Simulation summary

r2SCAN predicts that the (110) surface plane of zircon-type yttrium arsenate (I4<sub>1</sub>/amd, no. 141) (10.0 Å film) has an IP of 7.94 eV. PBEsol+D3(BJ) predicts that InGa<sub>2</sub>N<sub>3</sub> (Cm, no. 8) has a theoretical band gap E<sub>g</sub> of 0.88 eV.